DFT results

Crystal & Space group & Case & measured & Theory & Remark & Result \\
\hline
Pd$_{6}$TaMg & P4/mmm & - & - & PBEsol & without LO-TO splitting & highest Γ-point phonon frequency 261 cm^-1 \\
Y$_{2}$BaSe$_{3}$ & P$\bar{3}$m1 & C2/m ordered phase & - & r2SCAN & - & V/N 27.2 Å3/atom \\
CdAlPd$_{4}$Ca$_{4}$ & Pmmm & - & - & r2SCAN & - & ΔE$_{f}$ -0.72 eV per atom \\
GaS & Pnnm & initial space group P21/c & GaS (P63/mmc): density 3.86 g/cm³ (298 K) & PBEsol & - & theoretical density 4.216 g/cm3; lattice parameter c 3.637 angstrom \\
Hf2MnIn & P4/mmm & - & - & PET-OMat-S (machine-learned potential) & - & c$_{44}$ 41.51 GPa; polycrystalline Poisson's ratio ν (Hill average) 0.342; longitudinal acoustic velocity (polycrystalline average) 3.728 km s⁻¹; polycrystalline shear wave velocity 1.827 km s⁻¹; Θ$_{D}$ (elastic) 229.3 K \\
In$_{2}$ZnAg$_{2}$S$_{5}$ & Cm & - & - & PET-MAD-S 1.6 (machine-learned potential) & - & lowest zone-center optical phonon frequency (negative if imaginary) 25.96 cm^-1 \\
Mo$_{3}$NbSe$_{6}$Te$_{2}$ & P3m1 & (0001) in-plane biaxial strain of +1.6% & - & r2SCAN+rVV10 & - & calculated bandgap energy 0.00 eV \\
Hf$_{3}$S$_{5}$Te & P31m & - & - & PET-MAD-S 1.6+D3(BJ) (machine-learned potential) & without LO-TO splitting & highest Γ-point phonon frequency 317 cm^-1 \\
ordered Hf$_{0.25}$Zr$_{0.5}$Ti$_{0.25}$Te$_{2}$ & P2/m & under 2 GPa pressure & - & r2SCAN & - & N(E) within ~0.4 eV of E$_{F}$ 0.322 states/eV per atom \\
rock-salt ZnS & - & - & - & r2SCAN & - & relative total energy (P63mc phase taken as zero) 313.6 meV atom⁻¹ \\
Cd2YPt & Cmcm & - & - & PET-OMat-S (machine-learned potential) & - & ΔE$_{f}$ -0.65 eV per atom \\
Mg6Ni2Ag & P-3m1 & - & - & MACE-MPA-0 (machine-learned potential) & - & Hill-averaged shear modulus G$_{H}$ 18.88 GPa; Young's modulus (Voigt–Reuss–Hill average) 51.20 GPa; c$_{11}$ 97.09 GPa; c$_{12}$ 52.35 GPa; c$_{13}$ 31.77 GPa; c$_{33}$ 107.0 GPa \\
Pd$_{2}$Co & Cmcm & collinear uudd ordering & - & HSE06 & - & net magnetization 0.01 μB per atom \\
ordered CdS$_{0.75}$Te$_{0.125}$Se$_{0.125}$ & Pm & - & - & HSE06 & - & absorption edge at α = 10 μm⁻¹ 3.420 eV; reflectance at 589 nm 19.69 %; refractive index at 589 nm 2.594; k (589 nm) 0.059; refractive index at 193 nm 2.396; k (193 nm) 1.554 \\
BaSrHfS4 & I4mm & - & - & HSE06 & - & V/N 26.7 Å3/atom \\
InHg$_{2}$NaS$_{4}$ & Cm & - & - & r2SCAN & - & calculated direct band gap 0.774 eV \\